DFT results

* splitting of surface-bound SiCl₃CH₃ into surface-bound CH₃ and SiCl₃ on the Si-terminated (210) face of TiSi (b shortest, a longest): rev-vdW-DF2 (remark: a lower path, on which other bonds change too, may exist) C–Si distance in the transition state, breaking bond 2.42 Å, absolute value of the transition-state imaginary frequency, frozen slab 501 cm⁻¹, net QTAIM charge on the adsorbate in the transition state -0.64 e, ZPVE correction to the forward barrier height -0.09 eV
* the reaction Si(CH3)2* → SiCH3* + CH3* on Ni(111): rev-vdW-DF2 C–Si distance in the transition state, breaking bond 2.41 Å, absolute value of the transition-state imaginary frequency, frozen slab 139 cm⁻¹, net QTAIM charge on the adsorbate in the transition state 0.54 e, ZPVE correction to the forward barrier height -0.02 eV
* the reaction SiCH3* → CH3* + Si* on Ni/Si-terminated NiSi(111): rev-vdW-DF2 C–Si distance in the transition state, breaking bond 2.24 Å, absolute value of the transition-state imaginary frequency, frozen slab 240 cm⁻¹, net QTAIM charge on the adsorbate in the transition state -0.38 e, ZPVE correction to the forward barrier height -0.04 eV
* the reaction SiI2CH2CHCH2* → CH2CHCH2* + SiI2* on Si-terminated PtSi(011) (axes b < a < c): rev-vdW-DF2 (remark: a lower path, on which other bonds change too, may exist) C–Si distance in the transition state, breaking bond 2.79 Å, absolute value of the transition-state imaginary frequency, frozen slab 162 cm⁻¹, net QTAIM charge on the adsorbate in the transition state -0.64 e, ZPVE correction to the forward barrier height -0.03 eV
* reaction Si(CH3)(N(C(CH3)(NCH(CH3)2))(CH(CH3)2))* → SiN(C(CH3)(NCH(CH3)2))(CH(CH3)2)* + CH3* on Cu(111): rev-vdW-DF2 C–Si distance in the transition state, breaking bond 2.58 Å, absolute value of the transition-state imaginary frequency, frozen slab 140 cm⁻¹, net QTAIM charge on the adsorbate in the transition state 0.16 e, ZPVE correction to the forward barrier height -0.02 eV
* SiCl₂CH₃* dissociation into CH₃* and SiCl₂* on Ru(0001): rev-vdW-DF2 C–Si distance in the transition state, breaking bond 2.23 Å, absolute value of the transition-state imaginary frequency, frozen slab 166 cm⁻¹, net QTAIM charge on the adsorbate in the transition state -0.03 e, ZPVE correction to the forward barrier height -0.05 eV
* SiI₃CH₂CHCH₂* → CH₂CHCH₂* + SiI₃* over the Si-terminated (011) facet of RhSi (MnP-type structure, b < a < c): rev-vdW-DF2 (remark: a reactant or product has no intact minimum) C–Si distance in the transition state, breaking bond 2.43 Å, absolute value of the transition-state imaginary frequency, frozen slab 204 cm⁻¹, net QTAIM charge on the adsorbate in the transition state -0.82 e, ZPVE correction to the forward barrier height -0.05 eV
* surface reaction SiFCH₃(ad) → CH₃(ad) + SiF(ad) on Si-terminated MoSi₂(101̄1) (hexagonal phase): rev-vdW-DF2 C–Si distance in the transition state, breaking bond 2.18 Å, absolute value of the transition-state imaginary frequency, frozen slab 199 cm⁻¹, net QTAIM charge on the adsorbate in the transition state -0.31 e, ZPVE correction to the forward barrier height -0.04 eV
* the reaction SiCl2CH3* → CH3* + SiCl2* on Ru/Si-terminated CsCl-type RuSi(110): rev-vdW-DF2 C–Si distance in the transition state, breaking bond 2.40 Å, absolute value of the transition-state imaginary frequency, frozen slab 109 cm⁻¹, net QTAIM charge on the adsorbate in the transition state 0.00 e, ZPVE correction to the forward barrier height -0.02 eV
* reaction SiC* → C* + Si* on Si-terminated C54-TiSi2(111): rev-vdW-DF2 C–Si distance in the transition state, breaking bond 3.44 Å, absolute value of the transition-state imaginary frequency, frozen slab 84 cm⁻¹, net QTAIM charge on the adsorbate in the transition state -2.25 e, ZPVE correction to the forward barrier height -0.02 eV
* cleavage of SiClCH₃* into CH₃* and SiCl* on δ-Ni₂Si(100) terminated by Ni (axis convention b < a < c): rev-vdW-DF2 C–Si distance in the transition state, breaking bond 2.56 Å, absolute value of the transition-state imaginary frequency, frozen slab 104 cm⁻¹, net QTAIM charge on the adsorbate in the transition state 0.21 e, ZPVE correction to the forward barrier height -0.05 eV
* SiFCH₃ dissociation into CH₃ and SiF on the Si-terminated (011) surface of IrSi (lattice axes b < a < c): rev-vdW-DF2 C–Si distance in the transition state, breaking bond 2.19 Å, absolute value of the transition-state imaginary frequency, frozen slab 212 cm⁻¹, net QTAIM charge on the adsorbate in the transition state 0.47 e, ZPVE correction to the forward barrier height -0.05 eV
* the reaction SiClCH3* → CH3* + SiCl* on Si-terminated NiSi2(111): rev-vdW-DF2 C–Si distance in the transition state, breaking bond 2.22 Å, absolute value of the transition-state imaginary frequency, frozen slab 313 cm⁻¹, net QTAIM charge on the adsorbate in the transition state -0.23 e, ZPVE correction to the forward barrier height -0.05 eV
* dissociation of adsorbed SiHCH₃ into adsorbed CH₃ and SiH on the Si-terminated NbSi₂(101̄2) surface: rev-vdW-DF2 C–Si distance in the transition state, breaking bond 2.14 Å, absolute value of the transition-state imaginary frequency, frozen slab 226 cm⁻¹, net QTAIM charge on the adsorbate in the transition state -0.39 e, ZPVE correction to the forward barrier height -0.02 eV
* the reaction SiI3CH3* → CH3* + SiI3* on Si-terminated Mo3Si(110): rev-vdW-DF2 C–Si distance in the transition state, breaking bond 2.27 Å, absolute value of the transition-state imaginary frequency, frozen slab 161 cm⁻¹, net QTAIM charge on the adsorbate in the transition state -0.92 e, ZPVE correction to the forward barrier height -0.04 eV
* the reaction SiC* → C* + Si* on Rh(211): rev-vdW-DF2 C–Si distance in the transition state, breaking bond 2.23 Å, absolute value of the transition-state imaginary frequency, frozen slab 21 cm⁻¹, net QTAIM charge on the adsorbate in the transition state 0.13 e, ZPVE correction to the forward barrier height -0.04 eV
* dissociation of adsorbed SiCl₃CH₃ into adsorbed CH₃ and SiCl₃ on the Si-terminated CoSi₂(111) surface: rev-vdW-DF2 (remark: a structure isn't fully relaxed) C–Si distance in the transition state, breaking bond 2.74 Å, absolute value of the transition-state imaginary frequency, frozen slab 108 cm⁻¹, net QTAIM charge on the adsorbate in the transition state -0.46 e, ZPVE correction to the forward barrier height -0.06 eV